Simulation summary

Task: estimate the r2SCAN with HSE06 band edges result for Pd_Sn in cassiterite (tin dioxide) (Δμi = 0 for all elements, relative to the elemental phases) (remark: not checked against measurements).
Answer: formation energy with the Fermi level at midgap 4.55 eV and lowest-formation-energy charge state at midgap 0.00 e

Q: What does optB88-vdW//rev-vdW-DF2 give for the reaction Al(CH3CH(CH2)CH3)2* + RhCl(CO)2* → Al(CH3CH(CH2)CH3)2Cl* + Rh(CO)2* on Al/Rh-terminated RhAl(110) (remark: this method puts whole depositions too far uphill; an adsorbate has partly split)?
A: The reaction energy with each species adsorbed separately is -0.69 eV.

Task: estimate the a mean-field microkinetic model on r2SCAN+rVV10//rev-vdW-DF2 (worse than guessing on published processes) result for thermal ALD of rhodium on Rh(111) with [RhCl(CO)2]2 as the precursor and O3 as the co-reactant (doses: 10 Pa for 2 s then 100 Pa for 10 s, with 5 s purges) (remark: this model missed its lab check; the model has no sink for the precursor's carbon, so any that stays limits growth; the slab's lower magnetic state isn't used; no growth of Rh, with solid RhO2 favoured; that may be false, as this functional puts deposition too far uphill).
Answer: net Rh deposition per ALD cycle at 100 °C 0.00 atoms/nm² and net Rh deposition per ALD cycle at 200 °C 0.00 atoms/nm²

Task: estimate the RPBE on r2SCAN+rVV10 geometries result for one Ti adatom on free-standing graphene with an isolated C vacancy at a biaxial tensile strain of 4% (remark: the same calculation in r2SCAN+rVV10 missed its lab check).
Answer: E_sheet + E_free atom − E_sheet+atom at the most stable site 8.43 eV and relative energy of the deepest site (zero: adatom on pristine sheet) -6.84 eV

Q: What does ωB97M-V//ωB97X-D3(BJ) give for Rh(CH2CHCH2)(CO)2 + SiH4 → Rh(SiH3)(CO)2 + CH3CHCH2 (silylation, gas phase)?
A: The Eckart tunneling correction factor for the highest transition state at 100 °C is 1, the Eckart tunneling correction factor for the highest transition state at 200 °C is 1, the Eckart tunneling correction factor for the highest transition state at 300 °C is 1 and the Eckart tunneling correction factor for the highest transition state at 400 °C is 1.

Q: What does rev-vdW-DF2//r2SCAN+rVV10 give for the etch step *In + *OH + HI(g) → *In-I + H2O(g) (HI turning OH into H2O, with its I going to In) on a-InGaZnO4 with 6.9 OH/nm² (1.16 nm² surface cell) (remark: not checked against measurements; a better way to the gas may need less; no saddle was found; one patch of a glass that a learned potential made; the barrier from the intact adsorbed state is unknown; the surface is metastable, as it has a lower form)?
A: The highest overall barrier between any state and a later state, with the desorption step counted is 0.47 eV.

Q: What does r2SCAN+rVV10 give for an isolated ZrO2(111) slab of 8 cation planes built from the cubic P-43m phase (bare surfaces, constrained to its original symmetry) (remark: this method missed its lab check; keeps its phase only while its symmetry is held)?
A: The interlayer relaxation between cation layers 7 and 8 relative to the bulk (numbered from the surface with the higher vacuum level) is -1.6 %.

Q: What does rev-vdW-DF2 give for the loss of one F atom from adsorbed SiF3CH3 to the Ni/Si-terminated NiSi(111) surface, leaving SiF2CH3* and F*?
A: The r(Si···F) of the scissile bond in the transition structure is 1.79 Å, the abs(ν_imag) at the TS, rigid slab is 127 cm⁻¹, the Bader charge on the adsorbate in the transition state (net) is -0.30 e and the change in forward activation energy on including zero-point energy is -0.02 eV.

Task: estimate the a collision-limit estimate on CCSD(T)//PBE0-D3(BJ) result for the gas-phase reaction Ca(OtBu)2 → Ca(OtBu) + OtBu (remark: not checked against measurements).
Answer: upper bound on log10(k∞/s⁻¹) at 200 °C -27.8, upper bound on log10(k∞/s⁻¹) at 300 °C -19.7 and upper bound on log10(k∞/s⁻¹) at 400 °C -14.1

Q: What does r²SCAN give for Br on As's site in zinc-blende AlAs (F-43m)?
A: The Bader charge of the Br atom in charge state +2 is -0.88 e, the Bader charge of the Br atom in charge state +1 is -0.88 e and the Bader charge of the Br atom in charge state 0 is -0.89 e.

Task: estimate the HSE result for Pd_Ga in wurtzite gallium nitride (P63mc, #186) (overall spin moment 2 μB when the defect charge is -1, 1 μB when it is -2).
Answer: configuration coordinate displacement ΔQ for the -1/-2 transition 1.53 amu^½ Å and maximum ionic displacement between the -1 and -2 charge states 0.14 Å

Q: What does HSE06-D3(BJ)//r2SCAN+rVV10 give for PCl3 adsorbed on dried amorphous SiO2, with strained, exposed Si and 1.4 free OH per nm² (1.45 nm² cell) (remark: not checked against measurements; one patch of a glass that a learned potential made; the slab has a lower form)?
A: The E_ads of the molecule (negative = bound) is -0.73 eV.

Q: What does r2SCAN + transition-state theory give for interstitial H in amorphous Ga2O3 (180-atom sample no. 2) (remark: a learned potential made the glass; not checked against measurements)?
A: The isotope ratio of diffusion coefficients DH/DD at T = 100 °C is 1.1, the isotope ratio of diffusion coefficients DH/DD at T = 200 °C is 1.2, the isotope ratio of diffusion coefficients DH/DD at T = 300 °C is 1.3 and the isotope ratio of diffusion coefficients DH/DD at T = 400 °C is 1.4.

Q: What does PBEsol ΔSCF on HSE06 geometries give for an N atom (bonded to 2 Si at 1.74 to 1.78 Å and 1 Ga at 1.83 Å; 3.0 Å from the defect's centre; 1.1 Å into the amorphous Si3N4 from the interface at the Ga face (0001) of GaN) at an N vacancy (charge +3; 1.4 Å into the GaN from the interface at the Ga face (0001) of GaN) in a stack of Si3N4 on polar GaN surfaces (remark: atoms' shifts narrowly missed their lab check; one small model of the interface)?
A: The XPS binding-energy shift of N 1s from the same atom's defect-free value is 1.32 eV, the initial-state contribution to the N 1s core-level shift relative to the same atom without the defect is 1.63 eV and the contribution of final-state screening to the nitrogen 1s XPS shift compared with the same atom without the defect is -0.31 eV.

Q: What does PBE0-D3(BJ) on r2SCAN+rVV10 geometries give for the reaction Si-CH3 + H2 → Si-H + CH4 of one molecule with one Si-CH3 bond in hydrogenated amorphous silicon carbide (SiC:H) with 42% H (modelled as Si40C44H60) (mean over 3 typical bonds) (remark: barely checked against measurements; the glass is a bond-switching model; probably about 0.2 eV too low, to judge by coupled cluster on molecules)?
A: The E(TS) − E(free molecule) − E(empty glass) is 2.89 eV and the activation energy relative to the molecule's lowest-energy state next to the bond is 2.86 eV.

Task: estimate the r²SCAN result for the polar o-phase of HfO2 (Pca2_1) with Si substituting 6.25% of the cations and 3.12% of the O sites left vacant without charge compensation (all stresses relaxed to zero, one SQS model Hf30Si2O62, homogeneous (not domain-wall) switching with polar and spacer layers swapped) (remark: not checked against measurements).
Answer: energy difference between the reversed and initial states at fixed dopant positions 47.1 meV per formula unit and c-axis spontaneous polarization, half the polarization change on switching 39.9 μC cm⁻²

Task: estimate the transition-state theory on r2SCAN+rVV10 result for H2 adsorbed on a full inhibitor layer of aniline (bound by aniline + OH* → C6H6N* + H2O; 4.2 per nm²) on a-HfO2 (6.7 OH/nm²) (1.19 nm² surface unit cell, gas-phase pressure of 10 Pa) (remark: this method missed its lab check on layers' densities and losses; one patch of a glass that a learned potential made).
Answer: log10 of the equilibrium site occupancy (fraction of sites) by the intact molecule at 250 °C, neglecting reactions -9.5

Task: estimate the r2SCAN+rVV10 result for a free-standing (100) film of 6 cation layers cut from rutile (P42/mnm) TiO2 (2×2 cell, with 3 × (O replaced by 2 F) on each face per 54 Å² cell) (remark: not checked against measurements).
Answer: separation of cation layers 1 and 2 (layer 1 outermost, mean of the two faces) 2.532 Å, separation of cation layers 2 and 3 (layer 1 outermost, mean of the two faces) 2.290 Å and separation of cation layers 3 and 4 (layer 1 outermost, mean of the two faces) 2.305 Å

Task: estimate the r2SCAN+rVV10 result for the reaction O-[C5H13O2Si]* + MoO2Cl2 → O-MoO2Cl* + [C5H13O2Si]Cl at a full inhibitor layer of trimethoxy(propyl)silane (bound by Si(nPr)(OMe)3 + H* → SiC5H13O2* + CH4O; 1.6 per nm²), less one molecule per cell, on a-Ta2O5 (4.7 OH/nm²) (1.27 nm² supercell) (remark: not checked against measurements; one patch of a glass that a learned potential made; the separated products may be too high; the slab has a lower form).
Answer: overall reaction energy, separated reactants to separated products 0.62 eV

Q: What does GGA-PBEsol give for vacancy-compensated Sr-doped ZrO2 (monoclinic, P21/c) with 3.12% Sr on cation sites and 1.56% vacancies on O sites (relaxed lattice parameters and positions (zero stress), one Zr31SrO63 SQS, no configurational averaging) (remark: not checked against measurements)?
A: The shortest axis of the pseudocubic unit cell is 5.139 Å, the intermediate axis length of the pseudocubic unit cell is 5.223 Å and the longest edge of the pseudocubic cell is 5.308 Å.

Q: What does CCSD(T)//ωB97X-D3(BJ) give for the gas-phase dissociative electron attachment e⁻ + AlMe(nPr) → AlMe + nPr⁻ (remark: not checked against measurements)?
A: The 0 K thermochemical limit for the reaction is 1.64 eV.

Q: What does ωB97M-V/C-PCM//B3LYP-D4 give for Ge–Ge bond scission in the Ge model cluster GeH2(OH)–GeH3 by F⁻(aq) (plus 3 explicit H2O, etchant conc. 1 M, proceeding associatively) (remark: this method missed its lab check; the change with temperature is unreliable; ωB97M-V's barriers for Ge and SiGe are far above those from measured etch rates)?
A: The log₁₀(k_TST/s⁻¹) per bond (80 °C, [etchant] = 1 M) is -4.4.

Q: What does r2SCAN on r2SCAN+rVV10 geometries give for an Al atom (in C2H6AlCl; bonded to 2 C and Cl, and to 2 Si and 2 Ti of the surface) of reacted AlMe2Cl (inserted into a surface bond) on clean C54-TiSi2(001) (θ = 0.64 nm⁻²) (remark: the thin slab distorts; the surface is metastable, as it has a lower form; other products may be lower)?
A: The Bader atomic charge q(Al) in the electronic ground state is 2.13 e, the Bader charge of Al with the core hole (hole charge included) is 1.34 e and the adsorbate Bader electron gain in the core-hole state (overstates charge transfer) is 1.41.

Q: What does HSE06 ΔSCF on r2SCAN geometries give for the (Sn_Si + V_Si) complex in diamond cubic silicon (charge -2, atom: Sn with 6 Si at 2.81 Å, part of the defect) (remark: such values missed their lab check, which had only other elements; one k-point can split like atoms by about 0.3 eV)?
A: The Sn 3d core-level shift with respect to Sn_Si in the 0 charge state is -0.40 eV.